Task: estimate the r2SCAN shifted to the HSE06 gap result for KAu(IO3)4 (C2).
Answer: refractive index at 589 nm (along b) 1.98, refractive index at 589 nm (along a) 2.12 and refractive index at 589 nm (perpendicular to the ab plane) 2.23

Q: What does r2SCAN+rVV10 shifted to the HSE06 gap give for orthorhombic Rb2VAs2 (Ibam, orthorhombic)?
A: The refractive index at 589 nm (along a) is 2.57, the refractive index at 589 nm (along b) is 2.51 and the refractive index at 589 nm (along c) is 3.72.

Task: estimate the r2SCAN+rVV10 shifted to the HSE06 gap result for Cs3BP2 (C2/c).
Answer: refractive index at 589 nm (at 51° from c) 2.13, refractive index at 589 nm (along b) 2.14 and refractive index at 589 nm (at 31° from a) 2.96

Task: estimate the r2SCAN shifted to the HSE06 gap result for orthorhombic K2VO2F3 (Pnma, orthorhombic).
Answer: refractive index at 589 nm (along a) 1.66, refractive index at 589 nm (along b) 1.87 and refractive index at 589 nm (along c) 1.60

Q: What does r2SCAN+rVV10 shifted to the HSE06 gap give for rhombohedral Na3TmCl6 (R-3, rhombohedral)?
A: The refractive index at 589 nm (across c) is 1.66 and the refractive index at 589 nm (along c) is 1.67.

Q: What does r2SCAN+rVV10 shifted to the HSE06 gap give for rhombohedral Sb2PoSe2 (R3m, rhombohedral)?
A: The refractive index at 589 nm (across c) is 5.11 and the refractive index at 589 nm (along c) is 7.35.

Q: What does r2SCAN+rVV10 shifted to the HSE06 gap give for trigonal RbAgGa2Cl8 (P-3, trigonal)?
A: The refractive index at 589 nm (across c) is 1.77 and the refractive index at 589 nm (along c) is 1.76.

Task: estimate the r2SCAN+U shifted to the HSE06 gap result for trigonal RbCrW2O8 (P-3m1, trigonal).
Answer: refractive index at 589 nm (across c) 1.84 and refractive index at 589 nm (along c) 1.85

Q: What does r2SCAN+U+rVV10 shifted to the HSE06 gap give for monoclinic CdMnH2Cl8 (C2/m, monoclinic)?
A: The refractive index at 589 nm (along b) is 2.14, the refractive index at 589 nm (at 12° from a) is 2.20 and the refractive index at 589 nm (at 13° from c) is 2.29.

Q: What does r2SCAN+rVV10 shifted to the HSE06 gap give for monoclinic K5SnBi3 (P21/c, monoclinic)?
A: The refractive index at 589 nm (at 18° from c) is 2.95, the refractive index at 589 nm (at 49° from a) is 3.20 and the refractive index at 589 nm (along b) is 3.43.

Q: What does r2SCAN+rVV10 shifted to the HSE06 gap give for monoclinic CuInF6 (C2/m, monoclinic)?
A: The refractive index at 589 nm (along b) is 1.65, the refractive index at 589 nm (at 38° from a) is 1.72 and the refractive index at 589 nm (at 51° from c) is 1.77.

Task: estimate the r2SCAN shifted to the HSE06 gap result for tetragonal K2NaPdF6 (I4/mmm, tetragonal).
Answer: refractive index at 589 nm (across c) 1.56 and refractive index at 589 nm (along c) 1.54